Computed values

* Ag2CeLaO2Se2 (space group P4mm): r²SCAN electron effective mass 0.32 m_0
* BiBa4AsI2 (space group P2/m): r2SCAN+rVV10 electron effective mass 0.43 m_0
* Mn2Ge2O7 (space group C2/m): r2SCAN+U electron effective mass 4.30 m_0
* VMgLi2F6 (space group R3): r2SCAN+U electron effective mass 0.62 m_0